HSE predicts that BaNiO2 (Cmcm) (applied [001]–[010] shear of +3.6%) has a calculated smallest direct gap of 2.829 eV, an energy relative to the unstrained cell of 1.599 meV/atom and a shear stress of 0.896 GPa. GGA-PBEsol gives magnesium hafnate (R32) an energy of formation of -3.16 eV/atom. r2SCAN+D4 gives SiSSe (C2/m) (at 2 GPa) a calculated smallest direct gap of 2.902 eV. r²SCAN predicts that ZnMg$_2$O$_3$ (I4/mmm) has a lattice constant a of 2.989 Å, a lattice constant c of 12.66 Å, a density of 4.756 g/cm³, a mean distance to the nearest neighbour of 2.101 Å, a shortest distance from O to its first shell of neighbours of 2.098 Å and a longest distance from O to its first shell of neighbours of 2.132 Å. HSE gives BiZnS$_2$Cl (C2/m) a volume of 22.0 Å³/atom. LDA predicts that Pb$_5$Sn$_2$Si (R3m) (remark: doubtful: the cell and its end members may not have kept one structure) has an energy of mixing from SnSi3 and SnPb3 in the R3m structure of 79.46 meV/atom. HSE predicts that Ca6Cu2AuBi3 (Immm) has a volume of 27.3 Å³/atom. SevenNet-l3i5 (machine-learned potential) predicts that Co$_4$PtSc (F$\bar{4}$3m) has a volume of 13.3 Å³/atom. r²SCAN gives InGaAl2P4 (I-4) a volume of 21.6 Å³/atom. r2SCANh gives ordered Cs$_{0.5}$Na$_{0.5}$YSe$_2$ (P$\bar{6}$m2) a calculated band gap of 2.81 eV. r²SCAN gives CsRbZnSe (F-43m) (remark: without LO-TO splitting) a top optical phonon of 88 cm-1. LDA predicts that Zr3TiC (Pm-3m) has an energy of formation of -0.24 eV/atom. HSE predicts that AlGa$_2$Sr$_4$ (R$\bar{3}$m) (remark: without LO-TO splitting) has a top optical phonon of 179 cm-1. PET-MAD-S 1.6 (machine-learned potential) gives In$_2$SrBa$_2$AsP$_3$ (Cm) an energy of formation of -1.02 eV/atom. LDA predicts that Zn$_2$Ba$_2$OSe$_2$F$_2$ (I4/mmm) (remark: doubtful: it includes the strain energy of another functional's geometry) has an energy of formation of -2.29 eV/atom. LDA+U gives MnCd$_2$S$_3$ (P6$_3$mc) (remark: not the ground state) a net moment of 0.83 μB/atom.